Computed values

NbRb3Br8 [P63mc]
functional: r2SCAN+rVV10
EFG tensor eigenvalue V_zz for Rb: -4.86 ×10²¹ V/m²
quadrupole asymmetry parameter for rubidium: 0.07
Rb quadrupolar coupling magnitude: 15.7 MHz
highest zero-field quadrupole resonance frequency of the Rb nuclei: 7.84 MHz
EFG tensor eigenvalue V_zz for Nb: -1.34 ×10²¹ V/m²
quadrupole asymmetry parameter for niobium: 0.00

BaCoCO3F2 [P63]
functional: r2SCAN+U
EFG tensor eigenvalue V_zz for Ba: 3.24 ×10²¹ V/m²
quadrupole asymmetry parameter for barium: 0.03
Ba quadrupolar coupling magnitude: 18.5 MHz
highest zero-field quadrupole resonance frequency of the Ba nuclei: 9.24 MHz
EFG tensor eigenvalue V_zz for Co: -7.42 ×10²¹ V/m²
quadrupole asymmetry parameter for cobalt: 0.01

Al2Nb2Ti [P4/mbm]
functional: r2SCAN
EFG tensor eigenvalue V_zz for Ti: 1.52 ×10²¹ V/m²
quadrupole asymmetry parameter for titanium: 0.00
Ti quadrupolar coupling magnitude: 9.10 MHz
highest zero-field quadrupole resonance frequency of the Ti nuclei: 1.95 MHz
EFG tensor eigenvalue V_zz for Nb: -4.24 ×10²¹ V/m²
quadrupole asymmetry parameter for niobium: 0.66

Sc2Ir3In [P-3m1]
functional: r2SCAN
EFG tensor eigenvalue V_zz for In: 0.74 ×10²¹ V/m²
quadrupole asymmetry parameter for indium: 0.00
In quadrupolar coupling magnitude: 13.7 MHz
highest zero-field quadrupole resonance frequency of the In nuclei: 2.29 MHz